Calculated properties

| Crystal | System | Method | Remark | C 1s binding energy (referenced to the vacuum level of the adsorbate-free surface, calibrated to one measured line) [eV] |
|---|---|---|---|---|
| amorphous SiO2 with 4.1 OH per nm² | C atom (bonded to 3 H and Al; one of 2 alike) of intact adsorbed AlMe2Cl, coverage 0.69 per nm² | HSE06 ΔSCF on r2SCAN+rVV10 geometries | its lab check passed, but had no case like this; one small patch, and a learned potential made the glass; the surface is metastable, as it has a lower form | 288.54 |